Simulation summary

Ge5SiN8 in R-3m, O substituting for N (next to 4 Ge), 1 in 16; DFT-PBE (remark: doubtful); calculated maximum bandgap in the neighbourhood of the Fermi energy: 1.640 eV